DFT results

r²SCAN-D4//ωB97X-D3(BJ) gives the formation of the RuF(OH)⁺/F⁻ ion pair in electron collisions with free RuF2(OH) molecules (remark: not checked against measurements; a ground state's spin is unsure) a thermochemical threshold at 0 K of 9.80 eV.